{"compound": "amorphous SiO2 surface carrying 4.1 × 10¹⁴ OH/cm²", "system": "band of the Si-O stretch of OH bonded to Hf and Si (one mode per cell) at the reacting site after the step O-H* + O-Hf(OH)3* → (O)2Hf(OH)2* + H2O (earlier: HfCl4 binds at O-H and loses Cl as HCl, then H2O replaces the grafted group's Cl with OH, releasing HCl (three times)), cell area 1.5 nm²", "method": "DFT (PBEsol)", "remark": "one small patch, and a learned potential made the glass; the product may have lower forms", "mean length of the stretching bonds [Å]": 1.674}
{"compound": "OH-terminated monoclinic HfO2(001) (7.6 bridging OH nm⁻²)", "system": "band of the antisymmetric Hf-O stretch of OH bonded to two Hf (mixed with the symmetric Hf-O stretch of OH bonded to two Hf; bend of OH bonded to two Hf; 4 modes per cell), cell area 1.1 nm²", "method": "DFT (PBEsol)", "mean length of the stretching bonds [Å]": 2.148}